Q: What does r²SCAN give for TiV4W5 (P4/mmm)?
A: The ε_1 at 633 nm is 0.26 and the imaginary permittivity ε″ at 633 nm is 24.

Task: estimate the r²SCAN result for Cu4Zn4Al (I4/mmm).
Answer: ε_1 at 633 nm -17 and imaginary permittivity ε″ at 633 nm 22